LDA+U gives orthorhombic Mg$_{2}$FeNiF$_{8}$ [Immm, #71] a net magnetic moment of 0.50 μB/atom.

PBEsol predicts that substitutional Si on the Al site in tetragonal CoCuAl$_{2}$ [P4/mmm, #123] (substitution level 1/16) (remark: doubtful: the cells may be in different spin or electronic states, so their differences needn't come from the stated change) has a density of states within about 0.4 eV of the Fermi level of 0.400 states/eV per atom, a spin polarisation near the Fermi level of -2.96 %, a net spin moment of the cell of 3.029 μB and a largest spin moment on one atom of 0.428 μB.

PBE gives the (1 0 0) orthorhombic TaNbO$_{5}$ surface [Pmn2$_{1}$, #31] (d$_{slab}$ = 7.7 Å) a mean distance to the nearest neighbour of 1.867 Å, a distance between the film's outermost nuclei of 6.359 Å and a shortest distance between two atoms of 1.823 Å.

PBEsol predicts that the (010) surface of Pb3HgSeTe3 [Amm2] (12.1 Å film) has a mean distance to the nearest neighbour of 2.845 Å, a distance between the film's outermost nuclei of 12.20 Å and a shortest distance between two atoms of 2.733 Å.